DFT results

Within DFT-r2SCAN, LaGaOSe$_2$ [Pca2$_1$] is found to have an electron mass parallel to the c-axis of 0.99 m_0, a conduction-band effective mass along a of 1.1 m_0 and an electron mass parallel to the b-axis of 11 m_0.
NaSr2YF8 [I-4m2] was studied in DFT-r2SCAN, where its electron mass m* in the basal (ab) plane equals 0.56 m_0 and its electron mass parallel to the c-axis equals 0.55 m_0.
LiZn$_2$InS$_4$ [I-42m] was studied in DFT-r2SCAN, where its electron mass m* in the basal (ab) plane equals 0.26 m_0 and its electron mass parallel to the c-axis equals 0.28 m_0.
Cs$_2$VPoSe$_2$ [C2/m] was studied in r²SCAN+rVV10, where its conduction-band effective mass at 17° from the normal to the (001) plane equals 1.7 m_0, its electron effective mass m$_e$* at 17° from a equals 3.5 m_0 and its electron mass parallel to the b-axis equals 7.0 m_0.